Q: What does transition-state theory on rev-vdW-DF2//r2SCAN+rVV10 give for MoO2Cl2 adsorbed on a full inhibitor layer of aniline (bound by aniline + NH2* → C6H6N* + NH3; 3.8 per nm²), less one molecule per cell, on monoclinic HfO2(001) after amination to coverages of 3.8 nm⁻² bridging NH2 and 3.8 nm⁻² bridging OH (1.06 nm² cell, gas at 10 Pa) (remark: not checked against measurements; the slab has a lower form; with estimated vibrations)?
A: The log10 θeq of the intact molecule at 400 °C, neglecting reactions is -6.1.

Q: What does transition-state theory on optB88-vdW//r2SCAN+rVV10 give for dicarbonyl(cyclopentadienyl)(ethyl)ruthenium adsorbed on a full inhibitor layer of bis(dimethylamino)dimethylsilane (bound by SiMe2(NMe2)2 → SiC4H12N* + C2H6N*; 1.1 per nm²), less one molecule per cell, on bare (100) face of TiN (1.78 nm² cell, gas at 10 Pa) (remark: not checked against measurements; with estimated vibrations)?
A: The log10 θeq of the intact molecule at 250 °C, neglecting reactions is -4.1.